Computed values

We ran HSE06 on HfZrTi4 (Immm) and found that its volume is 19.1 Å³ per atom.
When Ta2Al3Sn (Fmmm) is calculated with optB88-vdW, the formation energy is 0.05 eV per atom.
We ran PBEsol on Y2TeSeF2 (C2/m) and found that its volume is 22.1 Å³ per atom.
When ZrSnPtS4Se2 (Cm) is calculated with SCAN+rVV10 (remark: doubtful: the cell and its end members may not have kept one structure), the energy of mixing from ZrSn2S4Se2 and ZrPt2S4Se2 in the Cm structure is 11.63 meV/atom.
We ran PBEsol on Sn3Ge3Se2S2Te2 (Cm) and found that its density is 5.874 g/cm³, its mean distance to the nearest neighbour is 2.729 Å, its lattice constant b is 4.097 Å, its lattice constant c is 8.268 Å, its mean distance from Se to its 3 nearest neighbours is 2.774 Å and its mean distance from S to its 3 nearest neighbours is 2.736 Å.
When ordered Sn0.5Ge0.5 (C2/m) is calculated with LDA (remark: without LO-TO splitting), the highest zone-center phonon is 266 cm⁻¹.
We ran r2SCAN on MnAl (P4/mmm) (at 10 GPa) and found that its magnetic moment is 1.35 μB per atom.
When HfCo3Zn2 (P4/mmm) (at the lattice parameters of VCo3Zn2) is calculated with HSE06, the lowest optical phonon at the zone centre (negative if imaginary) is 116.7 cm⁻¹.